DFT results

* YAl2In2N5 in R3m, No. 160, neutral vacancy on the N sublattice (next to 6 In), 40-atom cell, from the pure elements: PET-OMat-S (machine-learned potential) E_f 1.3 eV
* TaNbN2 in P-6m2, neutral N vacancy, 36-atom cell: DFT-PBEsol mean outward relaxation of the nearest neighbours around the defect -0.008 Å, max. displacement of host atoms 0.044 Å